Q: What does LAK with a full core hole on r²SCAN geometries give for an O atom (neighbours Ga at 1.82 Å (which has 4 O), Ga at 1.91 Å (6 O), Zn at 2.00 Å (5 O)) in amorphous In-Ga-Zn oxide (In:Ga:Zn = 1:3:2) (defect-free, quenched sample 1, 1 eV broadening, energy scale calibrated to ZnO's measured peak) (remark: such values missed their lab check; a learned potential made the glass)?
A: The oxygen K-edge XAS onset (0.25 Mb cross-section threshold) is 532.22 eV, the O K-edge XAS intensity-weighted average energy (IWAE, 528–548 eV) is 538.85 eV, the O K-edge XANES peak energy (peak 1 of 2) is 535.2 eV and the O K-edge NEXAFS peak energy (2nd peak out of 2) is 542.2 eV.

Q: What does HSE06-D3(BJ)//r²SCAN+rVV10 give for the etch step HF(g) → F (on 1 Ga) + H (on 1 O) (HF splitting its H-F bond, starting over Ga and O) on amorphous InGaZnO4 with 6.9 OH per nm² (1.16 nm² cell) (remark: not checked against measurements; one patch of a glass that a learned potential made; the surface is metastable, as it has a lower form)?
A: The adsorption energy before reaction (negative if bound) is -0.78 eV and the reaction energy relative to the separated reactants is -0.78 eV.

Task: estimate the rev-vdW-DF2 result for cyclo[CCCHCHCHCH](ads) on Ru(0001).
Answer: total net Bader charge summed over the adsorbate atoms -0.49 e, work-function difference between the surface with and without the adsorbate, one adsorbate per 1.02 nm² -0.70 eV and wavenumber of the stiffest harmonic adsorbate mode 3092 cm⁻¹

Q: What does r²SCAN give for interstitial O in amorphous In-Ga-Zn oxide (In:Ga:Zn = 3:1:2) (at a site where it rests at charge 0 as a peroxide ion, with O bonded to Ga at 1.92 Å, Zn at 1.98 Å, and O bonded to Ga at 2.02 Å, Ga at 2.09 Å) (remark: a learned potential made the glass; not checked against measurements, and a related check on crystals missed; a single hole may be bound too weakly; one site in one model)?
A: The E$_{CBM}$ - E(0/−) is 0.11 eV, the E$_{CBM}$ - E(−/2−) is 0.80 eV, the E(0/−) - E$_{VBM}$ is 0.96 eV and the E(−/2−) - E$_{VBM}$ is 0.28 eV.

Task: estimate the ωB97X-D3(BJ) result for the gas-phase reaction Ru(chd)(CO)2 + Si(OH)3(Si(OH)3) → Ru(Si(OH)3)2(chd)(CO)2 (second reactant: a molecular model of an oxygen vacancy, which is an Si-Si bond; surface modeled: silica; chd: 1,3-cyclohexadiene).
Answer: Si···Si separation in the product (cleaved bond) 2.98 Å, residual Mayer bond order of the cleaved Si-Si bond in the product 0.17, Ru-Si distance (shorter new bond in the product) 2.40 Å, Ru-Si Mayer bond order (shorter new bond in the product) 0.76, Ru-Si distance (longer new bond in the product) 2.41 Å and Ru-Si Mayer bond order (longer new bond in the product) 0.73

Task: estimate the transition-state theory on r²SCAN+rVV10 result for the reaction O-H* + MoO2Cl2 → O-MoO2Cl* + HCl at a full inhibitor layer of (dimethylamino)trimethylsilane (bound by SiMe3(NMe2) + H* → SiC3H9* + C2H7N; 3.4 per nm²), less one molecule per cell, on a-TiO$_{2}$ with an OH site density of 4.1 sites/nm² (lateral cell area 1.46 nm², under 10 Pa of gas) (remark: not checked against measurements; one patch of a glass that a learned potential made; with estimated vibrations).
Answer: log10(net TOF / s⁻¹) at 250 °C, without competing reactions 1.7, log10(net TOF / s⁻¹) at 400 °C, without competing reactions 1.0 and log10(net TOF / s⁻¹) at 550 °C, without competing reactions 0.5

Q: What does HSE06 give for a •Si≡Si_3 centre near the interface of Si(001)/SiO$_{2}$/HfO$_{2}$ (0.6 Å into the Si from interface 4, the lower (001) face of Si against SiO2, total charge 0, reaction: Si• + H2 → Si-H + H) (remark: one path at one site in one model; the released atom ends up bonded, not free; an end point may not be fully relaxed; more than one step, with one saddle converged; this method missed its lab check)?
A: The E$_{a}$ (forward) is 1.03 eV.

Task: estimate the RPBE//r²SCAN+rVV10 result for the reaction O-H* + GeMe4 → O-GeMe3* + CH4 (first ligand exchange) on (101) face of α-cristobalite (SiO$_{2}$) bearing 4.9 single silanols (≡Si–OH) per square nanometre (1.63 nm² surface cell) (remark: not checked against measurements).
Answer: reactant adsorption energy (negative if bound) 0.24 eV, energy of the separated products relative to the separated reactants -0.57 eV, ΔE (separated reactants → adsorbed products, before desorption) -0.43 eV and desorption energy of the gaseous byproduct -0.14 eV